At the DFT-r2SCAN level, Ca5In [#123] shows a nearest neighbours (Ca–In) of 3.33 Å and a nearest neighbours (Ca–Ca) of 3.66 Å. At the DFT-r2SCAN level, LaMg3Ir [#11] shows a volume of 23.4 Å³/atom. According to r2SCAN+U, Ba3PaV2O9 [#8] has a mean Bader charge (Ba) of 1.58 e, a mean Bader charge (Pa) of 2.83 e, a mean Bader charge (V) of 2.08 e and a mean Bader charge (O) of -1.30 e. According to DFT-r2SCAN, CaY2Ir2 [#127] (remark: metallic, and in good metals electrons carry most of the heat) has a bulk over shear modulus of 3.19, a longitudinal sound speed of 3.88 km/s, a transverse sound speed of 1.82 km/s, a mean sound speed of 2.05 km/s, a Debye temperature of 216 K and a minimum lattice thermal conductivity of 0.52 W/(m K).